First-principles data

Within HSE06 hybrid DFT, AgSbTeO<sub>6</sub> (P-31c) is found to have a calculated lowest direct bandgap of 1.90 eV and a calculated electronic band gap E<sub>g</sub> with SOC included of 1.85 eV.